1. bilayer of boron phosphide on WSSe (S-W-Se from the bottom) in AbA Cb stacking, registry given bottom first, anions in caps, strained to a shared lattice constant a: optB86b-vdW (remark: not checked against measurements; sensitive to the choice of valence shells) energy vs. the AbA Ba stacking -23.63 meV per unit cell, interlayer separation measured between the facing planes of atoms 3.389 angstrom